Simulation summary

DFT-PBEsol predicts that the (11-20) surface of Al3Pt4Sc (R-3m) (10.7 Å thin film) has a γ_surf of 1.60 J/m^2. DFT-PBEsol gives the (10-10) surface of CaZnIn (P-62m) (12.6 Å film) a γ_surf of 0.80 J/m^2.